Formula & Space group & Case & Functional & Remark & Result \\
\hline
Al$_{2}$SiO$_{5}$ glass & - & reaction Al-O + HCl → Al-Cl + H-O of one molecule with one Al-O bond, at one 1.7 Å bond picked for a low transition state and for a low product, with the attacked Al bonded to 4 O, and the leaving O to 2 Al at an angle of 126° to the bond & r²SCAN+rVV10 & this method missed its lab check on reaction energies; a learned potential made the glass; other bonds change too; the search is unsure in glasses with a metal; the molecule falls apart with no barrier; the attacked bond doesn't fully break & reaction energy relative to the gas-phase molecule and the pristine glass (negative = exothermic) -1.19 eV \\
MoN & Pnma, no. 62 & osmium dopant on a nitrogen site & r2SCAN meta-GGA & - & partial charge on osmium from Bader analysis -0.72 e; local magnetic moment on Os 0 Bohr magnetons; relaxation volume 15.8 Å3; shortest Os-Mo interatomic distance 2.31 Å; shortest Os-N interatomic distance 2.87 Å \\
a-InGaZnO$_{4}$ at a low density of 5.53 g/cm³ & - & In atom (bonded to 5 O; 3.65 Å from the defect) at two interstitial H from a split H2 (charge 0; as one H on metal and a hydroxyl; the metals nearest to either H are Zn at 1.6 Å, Ga at 2.4 Å, Zn at 2.5 Å, Ga at 2.6 Å and Zn at 2.7 Å) & HSE06 on r²SCAN geometries & such values missed their lab check, which had only other elements; a learned potential made the glass & indium-115 quadrupolar coupling C_Q 130 MHz \\
Ni(CO)$_{2}$(ads) on Ni$_{2}$Al$_{3}$(10-11) with Al termination & - & - & r²SCAN+rVV10//rev-vdW-DF2 & the same calculation in rev-vdW-DF2 missed its lab check & ΔE$_{f}$ [Ni(s), CH$_{4}$(g), H$_{2}$O(g), H$_{2}$(g) reference] 2.24 eV \\
bare wurtzite ZnO(10-10) & - & O atom (bonded to Mo) of intact adsorbed MoO2Cl2, coverage 0.75 per nm² & HSE06 ΔSCF on r²SCAN+rVV10 geometries & not checked against measurements; partly dissociated, with a bond stretched by over 18%; at best metastable, as a reacted form is lower; less sure, as electrons probably drifted into a level that the hole pulls down & E$_{B}$(O 1s) − E$_{B}$(O 1s, O bonded to Mo in MoO$_{2}$Cl$_{2}$ gas) -1.74 eV \\
Si-H bond oxidation by HO$_{2}$⁻ in water (Si cluster model SiH(SiH$_{3}$)(OH)-H) & - & 3 further explicit waters, etchant at 1 mol/L, multistep oxidation & ωB97M-V/SMD//B3LYP-D4 & this method missed its lab check; probably too high, as this functional overestimates saddles with a long O-O bond & electronic part (gas phase) of the Gibbs activation barrier at 25 °C 49.4 kJ/mol; continuum solvation correction ΔΔG_solv to the free-energy barrier at 25 °C 10.3 kJ/mol; zero-point vibrational energy (ZPVE) contribution to the Gibbs energy of activation at 25 °C -4.6 kJ/mol; thermal enthalpy contribution to the Gibbs free energy of activation at 25 °C -1.8 kJ/mol; entropy correction (-TΔS) to the Gibbs activation energy at 25 °C 7.7 kJ/mol \\
fluorinated bixbyite Y2O3(111), with 3.1 F per nm² & - & reaction Y* + 3 F* + HNMe2(g) → Y vacancy + YF2(NMe2)(g) + HF(g) at a top Y atom (originally bonded to 3 O and 3 F), 1.94 nm² cell & HSE06-D3(BJ)//r²SCAN+rVV10 & r2SCAN+rVV10 missed its lab check on which materials etch & overall reaction energy per removed atom 9.86 eV \\
single W adatom on one layer of pseudomorphic Pt on Ir(111) & - & - & transition-state theory on PBEsol & not checked against measurements; the added element's arrangement is assumed; the prefactor is assumed, and may be tenfold off & adatom-surface atom exchange rate per path at 25 °C 7.2e-05 s⁻¹; adatom-surface atom exchange rate per path at 100 °C 0.23 s⁻¹; adatom-surface atom exchange rate per path at 250 °C 2400 s⁻¹; adatom-surface atom exchange rate per path at 400 °C 440000 s⁻¹ \\
amorphous Al2O3 with 7.2 OH per nm² & - & surface Al atom (bonded to 4 O, and to N of the adsorbate; 1.8 Å below the adsorbate-free surface's top heavy atom) beside intact adsorbed Hf(NEtMe)4, coverage 0.45 per nm² & HSE06 ΔSCF on r²SCAN+rVV10 geometries & its lab check passed, but had no case like this; one small patch, and a learned potential made the glass; the surface is metastable, as it has a lower form; at best metastable, as a reacted form is lower & ΔE$_{B}$(Al 2p3/2) relative to the substrate line 0.24 eV \\
wurtzite GaN with Ca on 25% of the cation sites and Nb on 12.5% of the cation sites & - & stress-free, one quasi-random Ga30Ca12Nb6N48 cell, single domain & r²SCAN+rVV10 & - & C33 at fixed internal atomic coordinates 328 GPa \\
amorphous In-Ga-Zn oxide (In:Ga:Zn = 5:1:6) & - & In atom (bonded to 5 O; 3.92 Å from the defect) at an O vacancy (charge +2; the missing O was bonded to 2 In and 2 Zn; nearest metals Zn at 2.1 Å, In at 2.2 Å, In at 2.6 Å, Zn at 2.8 Å and Zn at 3.1 Å) & HSE06 on r²SCAN geometries & such values missed their lab check, which had only other elements; a learned potential made the glass & indium-115 quadrupolar coupling C_Q -129 MHz \\
4H-SiC(0001) with one Si–H bond at every outermost Si atom & - & band of the umbrella of CH3 bonded to N (mixed with the antisymmetric deformation of CH3 bonded to N; 6 modes per cell) at the reacting site after the step Si-H* + Hf(NMe2)4 → Si-Hf(NMe2)3* + HNMe2, 1.0 nm² cell & rev-vdW-DF2 & the product may have lower forms & harmonic vibrational frequency (intensity-weighted average) 1403 1/cm \\
Pd diffusion along the coincidence interface of Cu(111) with N-terminated WC-type TaN(0001) & - & matched at 4:3 surface cells, rotated by 30°, TaN strained by -0.6% and -0.6% & RPBE & the same calculation in r2SCAN missed its lab check; an idealized interface & segregation energy from the energetically most favorable site in bulk copper (negative if exothermic) -0.04 eV \\
diamond cubic Si & Fd-3m, no. 227 & boron–aluminum complex (B$_{\mathrm{Si}}$–Al$_{\mathrm{Si}}$), net spin 1 μB at charge -1 and 0 μB at charge -2 & HISS & the pair isn't bound at some charges; such values missed their lab check & vertical PL energy, conduction band electron captured by the defect at q = -1 0.52 eV; E$_{abs}$ for electron photoemission to the conduction band from q = -2 (vertical) 0.96 eV; E$_{em}$^vert (h⁺ capture, initial q = -2) 0.45 eV; vertical photoionisation energy for hole release from charge state -1 0.90 eV \\
otherwise clean InAs(110) & - & reaction AsH3(g) + CH3* → AsH2* + CH4(g) (exchange with a surface group; the molecule's H atom bonds to the surface group's C atom, and the rest of the molecule stays on the surface) at a surface In atom, a neighbouring As bears H, 1.57 nm² cell & ωB97M-V//r²SCAN+rVV10 & not checked against measurements & activation energy with respect to the adsorbed reactant 1.14 eV; ΔE‡ measured from the infinitely separated reactants 0.46 eV; backward barrier from the adsorbed products 1.84 eV \\
parallel AbC AbbA stacking of a GaSe-prototype AlSe layer on a SnS$_{2}$ layer & - & sites lettered from the bottom, anions in capitals, strained to a common lattice & r²SCAN+rVV10 & not checked against measurements & interlayer distance between facing atomic planes 3.199 Å; out-of-plane potential difference (top minus bottom, in vacuum) 93.6 mV; wavenumber of the rigid-layer shear mode 16.6 1/cm; interlayer breathing mode of rigid layers 29.7 1/cm; electron transfer between the layers (positive when the upper layer gains electrons) -2.80 ×10¹² cm⁻² \\
reaction SiN(CH3)2* + H* → HN(CH3)2* + Si* on Si-terminated ZrSi2(021) (axes c < a < b) & - & - & RPBE//rev-vdW-DF2 & the saddle is only one stage's, and another may be higher; DFT didn't follow the whole path & activation barrier with respect to the separately adsorbed reactants 1.97 eV \\
gaseous B(NH2)3 & - & name: triaminoborane & binary-encounter-Bethe (BEB) theory on G0W0 levels//ωB97X-D3(BJ) & not checked against measurements & total ionisation cross section σ$_{ion}$ for 70 eV electrons 10.4 Å²; total ionisation cross section σ$_{ion}$ for 100 eV electrons 10.2 Å²; total ionisation cross section σ$_{ion}$ for 200 eV electrons 8.21 Å²; total ionisation cross section σ$_{ion}$ for 500 eV electrons 4.87 Å²; total ionisation cross section σ$_{ion}$ for 1000 eV electrons 2.96 Å² \\
ScAl & Pm-3m, no. 221 & platinum diffusing by the vacancy mechanism, on Sc's site, paired with a vacancy of Sc & r2SCAN meta-GGA & - & Bader charge on Pt at the saddle point -2.75 e; μ(Pt) at the transition state 0 Bohr magnetons; relaxation volume at the saddle point -10.4 Å3; d$_{min}$(Pt-Sc) at the TS 2.62 Å; d$_{min}$(Pt-Al) at the TS 2.74 Å \\
Hf$_{2}$Si$_{2}$O$_{5}$N$_{2}$ glass & - & one N2 molecule, at one cell's lowest site, centred 3.06 Å from the nearest atom of the undisturbed glass, closest contact N to Hf 2.63 Å & r²SCAN+rVV10 & not checked against measurements; a learned potential made the glass & incorporation energy relative to the isolated gas species (negative if bound) -0.57 eV; solution-energy zero-point correction ΔE$_{ZPE}$ 0.04 eV \\
O-enriched TiN(001)/monoclinic ZrO$_{2}$(010)/TiN(001) heterostructure (O excess of 5.5 nm⁻²) & - & O atom (bonded to 1 Ti at 1.92 Å and 2 Zr at 2.02 to 2.27 Å; 2.8 Å from the defect's centre; 2.1 Å into the monoclinic ZrO2(010) from the electrode's outer plane) at C on N's site (in the electrode's outer plane) in a stack & LAK ΔSCF on r²SCAN geometries & atoms' shifts narrowly missed their lab check; one small model of the interface; the oxide's binding energies are probably too high & O 1s core-electron binding energy (CEBE) from the Fermi level, with one-line calibration to experiment 529.90 eV \\
interstitial-type O defect near the boundary of non-crystalline HfO$_{2}$ on non-crystalline Al$_{2}$O$_{3}$ & - & 5.5 Å into the amorphous Al2O3 from interface 1, bonded to 1 Al + 1 O at charge +1, bonded to 3 Al at charge -2 & TASK & one site in one model; a metastable level in HSE06; the glass itself may hold the carrier; the same calculation in HSE06 missed its lab check & (0/-1) charge transition level above the a-HfO$_{2}$ VBM 0.72 eV \\
activated complex for nitrogen diffusion into the (100) face of copper & - & the most weakly bound atom of an adsorbed layer of 5.1 N atoms/nm² (3 per cell), with the others left on the surface, between its most stable site on the surface and that up to 2.15 Å deep & rev-vdW-DF2 & - & vertical position of N above the clean surface's outermost atoms -0.41 Å; N–Cu nearest-neighbour distance 1.83 Å; d(N–N) to the nearest other atom of the adlayer 3.65 Å; QTAIM charge of N -1.05 e \\
gas-phase ligand exchange Sb(N(CH$_{3}$)$_{2}$)3 + AlH$_{3}$ → SbH(N(CH$_{3}$)$_{2}$)2 + AlH$_{2}$(N(CH$_{3}$)$_{2}$) & - & - & r²SCAN-D4//ωB97X-D3(BJ) & not checked against measurements & molar reaction enthalpy Δ$_{r}$H at T = 298 K -87.0 kJ/mol \\